compound, symmetry, method, volume [A^3/atom]
YSe2 (yttrium diselenide), "P21/c, #14", r2SCAN meta-GGA, 23.2
PbPdY, "F-43m, #216", DFT (PBE), 25.5
NbI4, Cmc21, r2SCAN+rVV10, 36.4
Mn3O5, "P-1, #2", PBE+U, 11.3
Ag3La3As4, "R-3m, #166", r2SCAN+rVV10, 24.2
CsLi2Cl3, Pbcn, r2SCAN+rVV10, 25.2
Ba3AsAt3, "I4132, #214", r2SCAN meta-GGA, 48.8
LaBiF6, P-6m2, r2SCAN meta-GGA, 13.3
PbNbSe2, P-6m2, r2SCAN meta-GGA, 24.6
MnLu2K2O5, "R3m, #160", r2SCAN meta-GGA, 14.8
RuPdF7, "Cccm, #66", r2SCAN+rVV10, 15.4
S3O5Cl4, "P1, #1", rev-vdW-DF2, 20.9